DFT results

PET-OMat-S (machine-learned potential) gives the neutral niobium vacancy (VNb) (14-fold site) in rhombohedral Nb3Ru4Ga (R-3m) (vs. pure elements, 32 atoms/cell) a formation energy of 1.2 eV.
MS1 gives a neutral chromium-on-lithium antisite (CrLi) (site 2 of 2) in orthorhombic Li5CrCl8 (Cmmm) (vs. pure elements, 28 atoms/cell) (remark: doubtful: it includes the strain energy of another functional's geometry) a formation energy of 3.1 eV.
r2SCAN+SOC predicts that the neutral tungsten vacancy (VW) in tetragonal WRh6Sn (P4/mmm) (vs. pure elements, 32 atoms/cell) has a formation energy of 3.7 eV.
SG4 gives a neutral B-on-Pt antisite (12-fold site) in LaPt3B (Pm) (30-atom cell, from the pure elements) (remark: doubtful: it includes the strain energy of another functional's geometry) a formation energy of 3.4 eV.
r²SCAN predicts that a neutral Nb vacancy (next to 2 As and 4 P) in Nb4AsP3 (Pc) (32-atom cell, from the pure elements) has a formation energy of 4.4 eV.
SevenNet-0 (machine-learned potential) gives the neutral boron vacancy (VB) (site 2 of 2) in hexagonal Ta4B3Sn (P63/mmc) (vs. pure elements, 48 atoms/cell) a formation energy of 1.7 eV.
r²SCAN predicts that the neutral germanium vacancy (VGe) (site 1 of 2) in 4H-germanium carbide (P63mc) (C-rich environment, 32 atoms per supercell) has a formation energy of 6.9 eV.
rVV10 predicts that a neutral Se-on-Sb antisite (site 2 of 3) in ScSb3Se6 (P1) (30-atom cell, from the pure elements) has a formation energy of 1.5 eV.
r²SCAN predicts that a neutral zinc interstitial (Zn(i)) in tetragonal SrZn4Si3 (P4/mmm) (vs. pure elements, 32 atoms/cell) has a formation energy of 1.6 eV.
rVV10 predicts that a neutral tellurium-on-vanadium antisite (Te(V)) in triclinic VPt2S4Te2 (P-1) (vs. pure elements, 36 atoms/cell) has a formation energy of 2.2 eV.
SevenNet-l3i5 (machine-learned potential) predicts that the neutral silicon vacancy (VSi) in tetragonal ScHf5Si4 (P4/m) (vs. pure elements, 40 atoms/cell) has a formation energy of 2.7 eV.
MACE-MPA-0 (machine-learned potential) predicts that neutral oxygen at an interstitial site (O(i)) in orthorhombic Ga2AlP2As (Pmm2) (vs. pure elements, 24 atoms/cell) has a formation energy of -1.4 eV.
PET-MAD-S 1.6 (machine-learned potential) gives the neutral titanium vacancy (VTi) (site 2 of 4) in tetragonal Ti9NbZn2 (P4/mmm) (vs. pure elements, 24 atoms/cell) a formation energy of 1.8 eV.
MACE-MPA-0 (machine-learned potential) gives a neutral strontium-on-calcium antisite (SrCa) in tetragonal Sr2CaSbBr3 (P4/mmm) (vs. pure elements, 28 atoms/cell) a formation energy of -0.2 eV.
PET-OMat-S (machine-learned potential) predicts that the neutral gallium vacancy (VGa) (site 2 of 3) in tetragonal La2PtZn3Ga4 (P-4m2) (vs. pure elements, 40 atoms/cell) has a formation energy of 1.3 eV.
MACE-MPA-0+D3(BJ) (machine-learned potential) gives a neutral S vacancy (site 2 of 4) in Zn6S4SeTe (Cm) (36-atom cell, from the pure elements) a formation energy of 4.2 eV.